DFT results

compound & method & remark & work of interfacial separation [J/m²] \\
\hline
copper diselenide (101)/YCuS2(100) & r²SCAN+rVV10 & this method failed a lab check: work of separation & 0.360 \\